Calculated properties

K₃Cu₃P₂ (potassium copper phosphide) in R3̄m, #166, neutral copper antisite on the phosphorus site (Cu_P), cell size N_atoms = 32 | r2SCAN | mean outward shift of the defect site's first shell of neighbours 0.101 Å | largest shift of a host atom 0.474 Å
AuCu₂InS₄ (gold copper indium sulfide) in I4̄2m, #121, neutral gold vacancy (V_Au), cell size N_atoms = 32 | r2SCAN | mean outward shift of the defect site's first shell of neighbours -0.116 Å | largest shift of a host atom 0.116 Å
Cd8Se7Te in Pm, neutral Se-on-Cd antisite (site 5 of 6), 32-atom cell | HSE06 | mean outward shift of the defect site's first shell of neighbours 0.070 Å | largest shift of a host atom 0.135 Å
Tl6SBr4 in P4/mnc, neutral Br vacancy, 44-atom cell | r2SCAN | mean outward shift of the defect site's first shell of neighbours -0.085 Å | largest shift of a host atom 0.179 Å
intermetallic LaYNi₄Ga₂ in P6̄m2, #187, neutral lanthanum antisite on the nickel site (La_Ni) (next to 3 Ga, 1 La, 3 Ni and 3 Y), cell size N_atoms = 32 | r2SCAN | mean outward shift of the defect site's first shell of neighbours 0.169 Å | largest shift of a host atom 0.424 Å
Ru15Rh in Amm2, neutral Ru vacancy (site 1 of 11), 48-atom cell | r2SCAN | mean outward shift of the defect site's first shell of neighbours -0.014 Å | largest shift of a host atom 0.041 Å
intermetallic V₇Al in Cmmm, #65, neutral vanadium vacancy (Vac_V) (next to 2 Al and 6 V), cell size N_atoms = 32 | r2SCAN | mean outward shift of the defect site's first shell of neighbours -0.043 Å | largest shift of a host atom 0.088 Å
Pt₂GaSi (platinum gallium silicide) in P2₁/m, #11, neutral silicon vacancy (V_Si), cell size N_atoms = 32 | r2SCAN | mean outward shift of the defect site's first shell of neighbours 0.014 Å | largest shift of a host atom 0.101 Å
intermetallic Bi₂Pd in Pa3̄, #205, neutral bismuth antisite on the palladium site (Bi_Pd), cell size N_atoms = 24 | r2SCAN | mean outward shift of the defect site's first shell of neighbours 0.277 Å | largest shift of a host atom 0.278 Å
Zr₁₀IrSb₅ (zirconium iridium antimonide) in C2, #5, neutral iridium antisite on the zirconium site (Ir_Zr) (15-fold site), cell size N_atoms = 32 | r2SCAN | mean outward shift of the defect site's first shell of neighbours -0.021 Å | largest shift of a host atom 0.203 Å
TiSn₂PtSe₈ (titanium tin platinum selenide) in P1, #1, neutral selenium vacancy (V_Se) (site 7 of 8), cell size N_atoms = 24 | rVV10 | mean outward shift of the defect site's first shell of neighbours 0.117 Å | largest shift of a host atom 0.284 Å
intermetallic Y₅Sc₃ in P4mm, #99, neutral scandium vacancy (V_Sc) (next to 6 Sc and 6 Y), cell size N_atoms = 32 | r2SCAN | mean outward shift of the defect site's first shell of neighbours 0.008 Å | largest shift of a host atom 0.394 Å